Computed values

* one Ag adatom on strained Cu(100) (ε$_{xx}$ = ε$_{yy}$ = +1.5%): r2SCAN+rVV10 distance to the nearest Cu atom (at its lowest site) 2.57 Å, height above the clean surface's outermost atom (at its lowest site) 1.81 Å, Bader charge (at its lowest site) -0.06 e, magnitude of its Hirshfeld spin moment (at its lowest site) 0.00 μB